First-principles data

At the Eliashberg theory (on r2SCAN's linear response, with PBEsol's spin-orbit correction) level, TiSnS2 [R-3m] shows a Sommerfeld coefficient γ in r2SCAN, with any correction for spin-orbit coupling of 9.61 mJ/(mol K²), a superconducting temperature by anisotropic Eliashberg theory in r2SCAN, with any correction for spin-orbit coupling of 6.3 K, an electron-phonon coupling λ of 0.78, a superconducting temperature by isotropic Eliashberg theory in r2SCAN, with any correction for spin-orbit coupling of 4.1 K, a spread of the superconducting gap over the Fermi surface in r2SCAN, with any correction for spin-orbit coupling of 149 % and a London penetration depth without defects in r2SCAN, with any correction for spin-orbit coupling of 52 nm.
According to r2SCAN with the coupling to phonons, LaPd2Ga3 [P6/mmm] has a Sommerfeld coefficient γ in r2SCAN, with any correction for spin-orbit coupling of 8.10 mJ/(mol K²).
According to r2SCAN with the coupling to phonons, Sc5ZrN4 [C2/m] has a Sommerfeld coefficient γ in r2SCAN, with any correction for spin-orbit coupling of 8.13 mJ/(mol K²).
According to Eliashberg theory (on r2SCAN's linear response, with PBEsol's spin-orbit correction), Ti10Ga3Sb3 [P-62m] has a Sommerfeld coefficient γ in r2SCAN, with any correction for spin-orbit coupling of 26.56 mJ/(mol K²), a superconducting temperature by anisotropic Eliashberg theory in r2SCAN, with any correction for spin-orbit coupling of 0.0 K, an electron-phonon coupling λ of 0.31, a superconducting temperature by isotropic Eliashberg theory of 0.0 K, a product of λ and the phonons' mean square energy in r2SCAN, with any correction for spin-orbit coupling of 136 meV² and a logarithmic mean energy of the phonons that couple in r2SCAN, with any correction for spin-orbit coupling of 16.8 meV.
According to r2SCAN with the coupling to phonons, Sr2ZnSi3 [Fmmm] has a Sommerfeld coefficient γ in r2SCAN, with any correction for spin-orbit coupling of 11.09 mJ/(mol K²).
At the Eliashberg theory (on r2SCAN's linear response, with PBEsol's spin-orbit correction) level, Sc3SnO [P4/mbm] shows a Sommerfeld coefficient γ in r2SCAN, with any correction for spin-orbit coupling of 9.24 mJ/(mol K²), a superconducting temperature by anisotropic Eliashberg theory in r2SCAN, with any correction for spin-orbit coupling of 0.1 K, an electron-phonon coupling λ of 0.34, a superconducting temperature by isotropic Eliashberg theory in r2SCAN, with any correction for spin-orbit coupling of 0.0 K, a product of λ and the phonons' mean square energy in r2SCAN, with any correction for spin-orbit coupling of 225 meV² and a logarithmic mean energy of the phonons that couple in r2SCAN, with any correction for spin-orbit coupling of 20.4 meV.
At the r2SCAN with the coupling to phonons level, RhCu4 [I4/m] shows a Sommerfeld coefficient γ in r2SCAN, with any correction for spin-orbit coupling of 4.61 mJ/(mol K²).
According to Eliashberg theory (on r2SCAN's linear response, with PBEsol's spin-orbit correction), PtTe2 (platinum ditelluride) [P-3m1] has a Sommerfeld coefficient γ in r2SCAN, with any correction for spin-orbit coupling of 3.67 mJ/(mol K²), a superconducting temperature by anisotropic Eliashberg theory in r2SCAN, with any correction for spin-orbit coupling of 0.0 K, an electron-phonon coupling λ in r2SCAN, with any correction for spin-orbit coupling of 0.35, a superconducting temperature by isotropic Eliashberg theory in r2SCAN, with any correction for spin-orbit coupling of 0.0 K, a product of λ and the phonons' mean square energy of 65.2 meV² and a logarithmic mean energy of the phonons that couple in r2SCAN, with any correction for spin-orbit coupling of 11.0 meV.
According to r2SCAN with the coupling to phonons, perovskite LaPdO3 has a Sommerfeld coefficient γ in r2SCAN, with any correction for spin-orbit coupling of 7.51 mJ/(mol K²).
At the r2SCAN with the coupling to phonons level, SrPd [Cmcm] shows a Sommerfeld coefficient γ in r2SCAN, with any correction for spin-orbit coupling of 1.36 mJ/(mol K²).
At the Eliashberg theory (on r2SCAN's linear response, with PBEsol's spin-orbit correction) level, La4Ga2Sn5 [P2/m] shows a Sommerfeld coefficient γ in r2SCAN, with any correction for spin-orbit coupling of 10.73 mJ/(mol K²), a superconducting temperature by anisotropic Eliashberg theory in r2SCAN, with any correction for spin-orbit coupling of 0.1 K, an electron-phonon coupling λ in r2SCAN, with any correction for spin-orbit coupling of 0.38, a superconducting temperature by isotropic Eliashberg theory in r2SCAN, with any correction for spin-orbit coupling of 0.0 K, a product of λ and the phonons' mean square energy of 42.3 meV² and a logarithmic mean energy of the phonons that couple in r2SCAN, with any correction for spin-orbit coupling of 7.8 meV.
At the Eliashberg theory (on r2SCAN's linear response, with PBEsol's spin-orbit correction) level, La3HgO [Imma] shows a Sommerfeld coefficient γ in r2SCAN, with any correction for spin-orbit coupling of 8.56 mJ/(mol K²), a superconducting temperature by anisotropic Eliashberg theory in r2SCAN, with any correction for spin-orbit coupling of 0.5 K, an electron-phonon coupling λ of 0.47, a superconducting temperature by isotropic Eliashberg theory of 0.5 K, a London penetration depth without defects in r2SCAN, with any correction for spin-orbit coupling of 88 nm and a coherence length without defects in r2SCAN, with any correction for spin-orbit coupling of 789 nm.
According to r2SCAN with the coupling to phonons, Ti6N5 [C2/m] has a Sommerfeld coefficient γ in r2SCAN, with any correction for spin-orbit coupling of 18.76 mJ/(mol K²).
At the r2SCAN with the coupling to phonons level, Zr2ZnIn3 [Cmmm] shows a Sommerfeld coefficient γ in r2SCAN, with any correction for spin-orbit coupling of 7.57 mJ/(mol K²).
At the Eliashberg theory (on r2SCAN's linear response, with PBEsol's spin-orbit correction) level, ScPtAl [P-62m] shows a Sommerfeld coefficient γ in r2SCAN, with any correction for spin-orbit coupling of 7.10 mJ/(mol K²), a superconducting temperature by anisotropic Eliashberg theory in r2SCAN, with any correction for spin-orbit coupling of 1.8 K, an electron-phonon coupling λ of 0.57, a superconducting temperature by isotropic Eliashberg theory of 1.5 K, a spread of the superconducting gap over the Fermi surface in r2SCAN, with any correction for spin-orbit coupling of 90 % and a London penetration depth without defects of 64 nm.
According to r2SCAN with the coupling to phonons, MoSi [P213] has a Sommerfeld coefficient γ in r2SCAN, with any correction for spin-orbit coupling of 5.84 mJ/(mol K²).
At the Eliashberg theory (on r2SCAN's linear response, with PBEsol's spin-orbit correction) level, NbW3Mo2 [Imma] shows a Sommerfeld coefficient γ in r2SCAN, with any correction for spin-orbit coupling of 7.24 mJ/(mol K²), a superconducting temperature by anisotropic Eliashberg theory in r2SCAN, with any correction for spin-orbit coupling of 0.0 K, an electron-phonon coupling λ of 0.24, a superconducting temperature by isotropic Eliashberg theory of 0.0 K, a product of λ and the phonons' mean square energy in r2SCAN, with any correction for spin-orbit coupling of 129 meV² and a logarithmic mean energy of the phonons that couple in r2SCAN, with any correction for spin-orbit coupling of 21.1 meV.
At the r2SCAN with the coupling to phonons level, CrB-type YGe [Cmcm] shows a Sommerfeld coefficient γ in r2SCAN, with any correction for spin-orbit coupling of 2.73 mJ/(mol K²).
According to r2SCAN with the coupling to phonons, CaNi4In6 [P-6m2] (spin-orbit: if heavy) has a Sommerfeld coefficient γ in r2SCAN, with any correction for spin-orbit coupling of 11.69 mJ/(mol K²).
At the r2SCAN with the coupling to phonons level, VMoB2 [Amm2] shows a Sommerfeld coefficient γ in r2SCAN, with any correction for spin-orbit coupling of 6.42 mJ/(mol K²).
According to r2SCAN with the coupling to phonons, ZrNb3C4 [R-3m] has a Sommerfeld coefficient γ in r2SCAN, with any correction for spin-orbit coupling of 11.93 mJ/(mol K²).
According to r2SCAN with the coupling to phonons, LiZr3In4 [P4/mmm] has a Sommerfeld coefficient γ in r2SCAN, with any correction for spin-orbit coupling of 12.28 mJ/(mol K²).
At the r2SCAN with the coupling to phonons level, Ho4GaGe3 [Pmm2] shows a Sommerfeld coefficient γ in r2SCAN, with any correction for spin-orbit coupling of 12.34 mJ/(mol K²).
At the r2SCAN with the coupling to phonons level, VCrB2 [Amm2] shows a Sommerfeld coefficient γ in r2SCAN, with any correction for spin-orbit coupling of 8.58 mJ/(mol K²).